DFT results

formula & symmetry & system & theory & calculated lowest direct band-gap energy E_dir [eV] \\
\hline
AlAuSe₂ & Pmn2₁ & atomically thin sheet, 4 ML & PBE+D3 & 0.413 \\